DFT results

1. bare TiN(100) surface, bis(ethylcyclopentadienyl)ruthenium adsorbed on a full inhibitor layer of 2,2,6,6-tetramethyl-3,5-heptanedione (enol) (bound by Hthd → C11H19O2* + ½ H2; 1.7 per nm²), less one molecule per cell,, surface cell area 1.78 nm²: rev-vdW-DF2//r2SCAN+rVV10 (remark: not checked against measurements) molecular adsorption energy (negative if bound) -1.17 eV
2. bare (001) face of TiSi<sub>2</sub> in the C54 structure (Strukturbericht notation), H2 adsorbed on a full inhibitor layer of ethanol (bound by EtOH → C2H5O* + H*; 5.1 per nm²), surface cell area 1.57 nm²: rev-vdW-DF2//r2SCAN+rVV10 (remark: r2SCAN+rVV10 missed its lab check on layers' densities and losses; the reference surface relaxed to a lower form; the slab has a lower form) molecular adsorption energy (negative if bound) -0.04 eV
3. SiC (4H polytype, (0001) surface, one H bound to each top Si), tetrakis(ethylmethylamido)hafnium adsorbed, surface cell area 1.56 nm²: r2SCAN+rVV10 (remark: not checked against measurements; on the hexagonally stacked one of this polytype's two terraces) molecular adsorption energy (negative if bound) -0.65 eV
4. OH-terminated amorphous HfO<sub>2</sub> (6.7 OH nm⁻²), tetraisopropoxohafnium adsorbed on a full inhibitor layer of bis(dimethylamino)dimethylsilane (bound by SiMe2(NMe2)2 + H* → SiC4H12N* + C2H7N; 1.7 per nm²), less one molecule per cell,, surface cell area 1.19 nm²: rev-vdW-DF2//r2SCAN+rVV10 (remark: not checked against measurements; crowded by its periodic images; includes a rearrangement of the surface; one patch of a glass that a learned potential made) molecular adsorption energy (negative if bound) -1.49 eV
5. clean W(110), tetrakis(dimethylamido)hafnium adsorbed on a full inhibitor layer of diethyl disulfide (bound by Et2S2 → 2 C2H5S*; 2.7 per nm²), surface cell area 1.48 nm²: optB88-vdW//r2SCAN+rVV10 (remark: not checked against measurements) molecular adsorption energy (negative if bound) -0.94 eV
6. bare CoSi2(111), ending in a Si-Co-Si trilayer, MoCl5 adsorbed, 1.10 nm² cell: optB88-vdW//r2SCAN+rVV10 (remark: not checked against measurements; a lower, reacted state exists) molecular adsorption energy (negative if bound) -2.33 eV
7. clean Ru(0001), tricarbonyl(trimethylenemethane)ruthenium adsorbed on a full inhibitor layer of acetone (bound by acetone → C3H5O* + ½ H2; 4.4 per nm²), surface cell area 1.57 nm²: optB88-vdW//r2SCAN+rVV10 (remark: not checked against measurements; it binds more strongly between the inhibitors) molecular adsorption energy (negative if bound) -0.85 eV
8. clean Cu(111), H2O adsorbed on a full inhibitor layer of butanoic acid (bound by nPrCOOH → C4H7O2* + ½ H2; 6.1 per nm²), surface cell area 1.48 nm²: r2SCAN+rVV10 (remark: this method missed its lab check on layers' densities and losses; includes a rearrangement of the surface) molecular adsorption energy (negative if bound) -0.84 eV
9. W native oxide, modeled as a-WO<sub>3</sub> with 4.1 OH/nm², tetrakis(dimethylamido)hafnium adsorbed on a full inhibitor layer of butylphosphonic acid (bound by BuPO3H2 + OH* → PC4H10O3* + H2O; 1.4 per nm²), less one molecule per cell,, surface cell area 1.46 nm²: optB88-vdW//r2SCAN+rVV10 (remark: not checked against measurements; one patch of a glass that a learned potential made) molecular adsorption energy (negative if bound) -1.76 eV
10. OH-terminated amorphous Al<sub>2</sub>O<sub>3</sub> (7.2 OH nm⁻²), H2 adsorbed on a full inhibitor layer of butanoic acid (bound by nPrCOOH + OH* → C4H7O2* + H2O; 4.5 per nm²), surface cell area 1.11 nm²: HSE06-D3(BJ)//r2SCAN+rVV10 (remark: r2SCAN+rVV10 missed its lab check on layers' densities and losses; one patch of a glass that a learned potential made; the reference surface relaxed to a lower form; the slab has a lower form) molecular adsorption energy (negative if bound) -0.08 eV
11. amorphous SiO2 with 4.1 F per nm², methoxo(methyl)bis(methylcyclopentadienyl)hafnium adsorbed, 1.45 nm² cell: ωB97M-V//r2SCAN+rVV10 (remark: not checked against measurements; one patch of a glass that a learned potential made; the adsorbed molecule has a nearly broken bond; the slab has a lower form) molecular adsorption energy (negative if bound) -1.07 eV
12. (2×1)-reconstructed Si<sub>0.5</sub>Ge<sub>0.5</sub>(100) with each dimer atom capped by one H, MoF6 adsorbed, surface cell area 1.22 nm²: HSE06-D3(BJ)//r2SCAN+rVV10 (remark: not checked against measurements; an electron probably moves on adsorption; its electronic state is in doubt; one random arrangement of the alloy) molecular adsorption energy (negative if bound) -0.58 eV